We ran r²SCAN on La₂ZnGa (Fm3̄m) and found that its interband imaginary permittivity ε″ at 0.5 eV is 54, its interband imaginary permittivity ε″ at 0.75 eV is 38, its interband imaginary permittivity ε″ at 1 eV is 39, its interband imaginary permittivity ε″ at 1.25 eV is 41, its interband imaginary permittivity ε″ at 1.5 eV is 34 and its interband imaginary permittivity ε″ at 2 eV is 24.
When TlNbOCl₄ (C2) is calculated with r2SCAN+rVV10, the me* is 1.40 m0.
We ran HSE on MnWN₂ (Pbcm) and found that its theoretical min. direct gap is 1.83 eV and its theoretical band gap with SOC is 1.09 eV.
We ran HSE on Am₃TaO₆ (P2₁/c) and found that its theoretical energy band gap is 0.9 eV.
When C₄H₇N₂O₃PZn (P2₁2₁2₁) is calculated with r2SCAN+rVV10 shifted to the HSE06 gap, the refractive index na at 589 nm is 1.69, the n (E ∥ b, λ = 589 nm) is 1.74 and the refractive index at 589 nm for light polarized along c is 1.61.
We ran r²SCAN on Na6WO6 (R-3) and found that its conduction-band density-of-states effective mass is 2.4 m0, its effective density of states for electrons at T = 300 K is 9.3e+19 cm⁻³, its splitting between the lowest and second-lowest conduction bands is 0.59 eV, its mh* is 17 m0, its hole DOS mass mdh is 29 m0 and its NV (300 K) is 3.9e+21 cm⁻³.
We ran r2SCAN+rVV10 on Sr₄Bi₂O (P2₁/m) and found that its energy above the ground-state hull is 85 meV atom⁻¹, its energy of cohesion is 3.90 eV atom⁻¹, its volumetric mass density is 5.49 g/cc and its formation energy E_f calculated with spin–orbit coupling (SOC) is -1.639 eV atom⁻¹.
When C₁₁H₈Br₂N₄ (Cc) is calculated with HSE, the theoretical min. direct gap is 2.72 eV and the theoretical band gap with SOC is 2.72 eV.